Q: What does RPBE give for Mn substituting for Cu at the Σ5 (310)[001] symmetric tilt grain boundary in fcc Cu (one Mn atom per 0.20 nm² of boundary, pulled along its normal at 0 K with the lateral lattice held, 40-site bicrystal 3.6 Å across at its narrowest with boundaries 12 Å apart, strain counted from the clean bicrystal's length, tension positive)?
A: The normal stress (at 0% strain) is -0.3 GPa, the normal stress (at 3% strain) is 3.7 GPa, the normal stress (at 6% strain) is 6.9 GPa, the normal stress (at 9% strain) is 9.7 GPa, the normal stress (at 12% strain) is 12.1 GPa and the normal stress (at 15% strain) is 13.8 GPa.